Computed values

With r2SCAN, we obtain for the recoil ejection of GaCl3 from the surface of initially bare GaAs(110), then modified (added Cl: 8.9 per nm²) (kick along the outward normal to the group GaCl3 as a whole, which has 1 Ga-Cl bond to the surface and whose Ga lies 1.78 Å below the highest atom, 1.35 nm² cell at 0 K) a Ga–Cl bond length to the surface before the recoil of 2.48 Å, a pre-kick mean Ga-Cl bond length in the group of 2.14 Å, a sum of Bader charges over the group's atoms prior to recoil of -0.12 e, a net Bader charge of the kicked gallium atom prior to recoil of 1.59 e and an avg. Bader charge (bonded Cl neighbors, pre-kick) of -0.58 e.